Computed values

With r2SCAN+U, we obtain for YNiO3 (space group Pnma) a number of electrons in occupied 4d states per Y atom of 1.1, an occupied Y 4d band center relative to the Fermi level of -3.52 eV, a number of electrons in occupied 3d states per Ni atom of 8.1, an occupied Ni 3d band center relative to the Fermi level of -3.77 eV, a number of electrons in occupied 2p states per O atom of 5.0 and an occupied O 2p band center relative to the Fermi level of -3.02 eV. Calculations on VNi6Zn (space group #123) with r2SCAN yield an average Bader charge of V of 1.17 e, an average Bader charge of Ni of -0.25 e and an average Bader charge of Zn of 0.31 e. Calculations on CsAtCl2 (space group R-3m) with r2SCAN with spin–orbit coupling yield a valence-band spin splitting of 0.00 meV, a spin-splitting parameter α of the valence band of 0.00 eV Å, a conduction-band spin splitting of 0.00 meV and a CB spin-splitting coefficient α of 0.00 eV Å. Calculations on calcite-type vanadium(III) borate with r2SCAN+U yield a closest B–O contact distance of 1.38 Å and a closest V–O contact distance of 2.03 Å. Calculations on stillwellite-type calcium borophosphate with r2SCAN shifted to the HSE06 gap yield an ordinary index no at 589 nm (E ⊥ c) of 1.66 and a refractive index at 589 nm for light polarized along c of 1.67. With r2SCAN, we obtain for KLiSe (space group P4/nmm) a shear modulus of 16.5 GPa, a Young modulus of 40.9 GPa, a transverse contraction ratio of 0.24, a theoretical density of 2.84 g/cm3, a B of 26.5 GPa and an elastic anisotropy index Aᵁ of 0.37. With r2SCAN, we obtain for Zr6Fe2Ga (space group #71) a number of electrons in occupied 4p states per Ga atom of 2.6 and an occupied Ga 4p band center relative to the Fermi level of -2.28 eV. With r2SCAN+rVV10, we obtain for Cs6AtBr5 (space group #12) a Vzz(At) of -1.66 ×10²¹ V/m² and an electric field gradient asymmetry η at the astatine nucleus of 0.03. Calculations on RuAg2Zn5 (space group #139) with r2SCAN yield an absorption cross section per unit volume of a small sphere in water from 400 to 700 nm of 14 μm²/μm³ and an absorption cross section per unit volume of a small sphere in water from 700 to 1350 nm of 6.3 μm²/μm³. Calculations on BiCrIrO6 (space group #102) with r2SCAN+U yield an abs(CQ) for Cr of 3.32 MHz and a max. NQR freq. (Cr) of 1.66 MHz. With r2SCAN, we obtain for B2 LiMg (space group Pm-3m) a formation energy of -0.1 eV atom⁻¹. With r2SCAN+rVV10, we obtain for BaAs2Te2Se6 (space group #2) an effective mass of electrons of 0.68 mₑ. With r2SCAN, we obtain for SrRhH5 (space group #57) an electron effective mass along c of 0.52 mₑ, an electron effective mass along b of 1.4 mₑ and an electron effective mass along a of 7.2 mₑ. With r2SCAN, we obtain for SrTaO2N (strontium tantalum oxynitride) (space group #20) an E_hull of 0.0 meV/atom, a cohesive energy Ec of 6.72 eV atom⁻¹, a theoretical density of 8.00 g/cm3 and a formation energy E_f calculated with spin–orbit coupling (SOC) of -2.673 eV atom⁻¹. With r2SCAN+rVV10, we obtain for BiSb3Te3S3 (space group #8) an average Bader volume per Bi atom of 23.8 Å³, an average Bader volume per Sb atom of 23.7 Å³, an average Bader volume per Te atom of 40.0 Å³ and an average Bader volume per S atom of 27.6 Å³. With r2SCAN, we obtain for SrF3 (space group #11) an effective mass of electrons of 3.70 mₑ.